bare tungsten(110), reaction Hf(NMe2)4 → C8H23HfN4* + H* (by C-H scission; Hf(NMe2)4 = tetrakis(dimethylamido)hafnium) at a full inhibitor layer of butanal (bound by butanal → C4H7O* + ½ H2; 4.0 per nm²), lateral cell area: 1.48 nm²
functional: r2SCAN+rVV10
remark: an unconfirmed saddle
Bader partial charge on the reacting W atom in the transition-state structure: 0.15 e
Bader partial charge on the reacting C atom in the transition-state structure: 0.52 e
Bader partial charge on the reacting H atom in the transition-state structure: -0.27 e